monoclinic WGeSi (Cm, no. 8) / SevenNet-0 (machine-learned potential) (remark: without LO-TO splitting) / highest zone-center phonon frequency: 316 cm-1
ferruccite (sodium fluoborate) / DFT-r2SCAN (remark: doubtful) / hole mass (harmonic mean over directions): 6.034 m_e
monoclinic Si5C3 (Pm, no. 6), uniaxial [100] strain of +1% / rev-vdW-DF2 / volume: 12.9 Å³/atom
orthorhombic ordered Ba0.5Sr0.5TiO3 (Imm2, no. 44), uniaxial [100] strain of +1.2% / DFT-PBEsol / energy relative to the unstrained cell: 1.257 meV/atom / uniaxial stress, positive in tension: 2.843 GPa
GeSi4C4Sn (P3m1) / DFT-r2SCAN / density of states within about 0.2 eV of the Fermi level: 0.118 states/eV per atom
hexagonal NbMoS4 (P-6m2, no. 187) / DFT (LDA) / volume: 17.4 Å³/atom
Bi2BaTe4, 2D slab / PBE0@PBE / calculated band gap: 2.23 eV
antiperovskite trisodium oxybromide / DFT-PBE / hole mass (harmonic mean over directions): 1.463 m_e
SnGe3SSe3 (Pm), at 4 GPa / rev-vdW-DF2 / lattice constant a: 4.190 Å / lattice constant b: 3.852 Å / lattice constant c: 10.72 Å / density: 5.810 g/cm³ / mean distance to the nearest neighbour: 2.540 Å / shortest distance from Ge to its first shell of neighbours: 2.386 Å
trigonal Si3C (P3m1, no. 156), under 3 GPa pressure / MEAM (force field) (remark: doubtful: it relaxed to a cell whose proportions differ from the given one's by over 8%) / volume: 14.7 Å³/atom
orthorhombic ordered Zr0.2Ti0.8N (Immm, no. 71), under 3 GPa pressure / DFT-PBEsol / density of states within about 0.2 eV of the Fermi level: 0.387 states/eV per atom
orthorhombic PbSiGe2 (Pmm2, no. 25), uniaxial [100] strain of +1.6% / DFT-PBEsol / longest distance from Si to its first shell of neighbours: 2.638 Å / mean transverse strain: -0.408 %
ordered Hf0.5Ti0.5STe0.25Se0.75, 2D slab, uniaxial ε = +0.75% along the shortest lattice translation / DFT-PBEsol / calculated band gap: 0.00 eV
hexagonal Zn5Y (P6/mmm, no. 191) / DFT-PBEsol / formation energy: -0.31 eV/atom
TiNbSe2Te2 (Pm) / DFT-PBE / formation energy: -0.77 eV/atom
hexagonal TaSi (P63/mmc, no. 194), under 1.5 GPa pressure / optB88-vdW / volume: 20.7 Å³/atom